Computed values

We ran r²SCAN ΔSCF on r²SCAN+rVV10 geometries on a C atom (bonded to 2 C and 2 Co) of intact adsorbed dicobalt hexacarbonyl tert-butylacetylene on fluorinated (-111) surface of monoclinic HfO₂ with 18.3 F atoms per nm² (coverage = 0.76/nm2) (remark: its lab check passed, but had no case like this; the surface is metastable, as it has a lower form; a bond of the surface opens; less sure, as electrons probably drifted into a level that the hole pulls down) and found that its C 1s binding energy (referenced to the vacuum level of the adsorbate-free surface, calibrated to one measured line) is 290.47 eV.
We ran hybrid DFT (HSE06) on a regular Zr-O bond near the o-Hf₀.₅Zr₀.₅O₂(100)/a-SiO₂ interface (0.6 Å into the orthorhombic Hf0.5Zr0.5O2 from interface 1, total charge 0, reaction: Zr-O + H2 → Zr-H + H-O) (remark: one path at one site in one model; not checked against measurements) and found that its activation barrier in the forward direction is 1.54 eV, its energy of the transition state relative to the final state is 0.87 eV and its energy difference between final and initial states, E_f − E_i is 0.67 eV.
We ran r²SCAN on HSE06 geometries on sodium in an interstitial position next to magnesium incorporated on the silicon sublattice in quartz (SiO₂) [P3₂21] (charge 0, spin 1/2, about C1 symmetry, nucleus: O with 2 Si at 1.62 Å, 4.82 Å from the atom with the most spin) and found that its quadrupolar coupling constant χ of oxygen-17 is -5.03 MHz and its spin density integrated over the atom's Voronoi cell is 0.017 electrons.
We ran harmonic transition-state theory on rev-vdW-DF2 on Ir(c-C(CH₂CH₂)CHCHCHCH)* → Ir* + c-C(CH₂CH₂)CHCHCHCH* on Ir(100) (remark: this method missed its lab check on barriers; the surface itself rearranges; the barrier may be far too high, as the path may not begin at the reactant's lowest pose; only an estimate, as no saddle converged) and found that its log10 of the reverse rate constant in s⁻¹ at 300 °C, per site at unit coverages is 6.1.
When an Mg_Al + V_N complex at the (11-20)-plane 180° domain wall in wurtzite AlN (inversion boundary with armchair geometry, translated as a flat plane, one defect of charge +2 per 107 Å² of boundary, on sites (0.333, 0.667, 0) and (-0.333, 0.333, 0) of the nonpolar prototype cell) is calculated with LDA on r²SCAN+rVV10 geometries (remark: not checked against measurements), the intrinsic domain-wall motion barrier (no defect) for the same wall area is 1.946 eV.
We ran r²SCAN + one-dimensional multiphonon theory with HSE06 coupling on fluorine in an interstitial position next to a substitutional platinum atom in diamond cubic Si [Fd-3m] (total magnetic moment 1 μB for q = 0 and 0 μB for q = -1, metastable configuration at q = -1) (remark: one charge would lose its carrier to a band; such values missed their lab check badly, and real capture can be far faster) and found that its σ_n(T = 300 K) for direct multiphonon capture of an electron at a defect of charge 0 is 1e-16 cm².
We ran hybrid DFT (HSE06) on C on N's site next to Hf on Al's site in wurtzite AlN [P63mc] (charge +1, spin 1/2, about C3v symmetry, nucleus: N with 4 Al at 1.89 to 1.90 Å, 2.94 Å from the atom with the most spin, mean of 3 alike) and found that its l = 1 component of the spin population in the atom's PAW sphere is 0.039 electrons.
When an ordered monolayer of the amine C12H27N (R-NH2 → RNH2*, R = dodecyl) on Rh(111) (clean surface) (molecules packed at 4.02 per nm², 1 to a cell) is calculated with optB88-vdW on rev-vdW-DF2 geometries (remark: not checked against measurements), the grafting energy per molecule from the vapour onto the ungrafted surface (favourable when negative) is -2.48 eV.
We ran r²SCAN molecular dynamics on the recoil ejection of MoH from the surface of (110) surface of molybdenum, initially bare, with 14.3 hydrogen atoms added per square nanometer (MoH incl. shared ligands, outward surface-normal recoil of 8.426 eV (one trajectory), 10 Mo-Mo, 2 Mo-H, 2 H-Mo surface bonds, Mo 1.08 Å below the top atom, 0.84 nm² cell, 0 K, fragment: kicked atoms plus attached ligands, detached ones removed) and found that its retarding force on the leaving fragment at 13.99 fs is 3.37 eV/Å, its retarding force on the leaving fragment at 27.19 fs is 2.60 eV/Å, its retarding force on the leaving fragment at 42 fs is 2.09 eV/Å, its retarding force on the leaving fragment at 60.69 fs is 2.58 eV/Å, its retarding force on the leaving fragment at 80.46 fs is 2.44 eV/Å and its retarding force on the leaving fragment at 109.06 fs is 1.80 eV/Å.
When C₂H₆ adsorbed on amorphous Al₂O₃ with 7.2 F per nm² (adsorbed without dissociation, 0.90/nm²) is calculated with RPBE-D3//r²SCAN+rVV10 (remark: not checked against measurements; one small patch, and a learned potential made the glass; the surface is metastable, as it has a lower form), the adsorption energy, negative when adsorption is favourable is -0.32 eV.
When an extra Ag atom in amorphous Ga2O3 (charge +1, mean over cells) is calculated with RPA on r²SCAN's orbitals (remark: not checked against measurements; a learned potential made the glass; a lower path may be missing; from 1 of 2 cells), the correction to the r2SCAN migration barrier, 10 Å from the minimum-energy site is 0.37 eV.
We ran r²SCAN+rVV10 on the reaction Zn-O + NH3 → Zn-NH2 + H-O of one molecule with one Zn-O bond in amorphous InGaZnO4 (at one 1.95 Å bond picked for a low transition state and for a low product, with the attacked Zn bonded to 4 O, and the leaving O to 2 Zn, 1 Ga and 1 In at angles of 90°, 104° and 157° to the bond) (remark: this method missed its lab check on reaction energies; a learned potential made the glass; other bonds change too; the search is unsure in glasses with a metal; the attacked bond doesn't fully break) and found that its E(product) − E(empty glass) − E(free molecule) is -0.43 eV.